Simulation summary

Crystal	Symmetry	Functional	Formation enthalpy [eV/atom]
Ti2SnO6	C2/m, monoclinic	DFT-r2SCAN	-2.79
AgAuTe	C222, orthorhombic	r2SCAN+rVV10	-0.04
LaAlH6	R-3m, rhombohedral	DFT-r2SCAN	-0.43
ordered Mg0.2Cd0.8Se	I-4, tetragonal	r2SCAN+rVV10	-0.87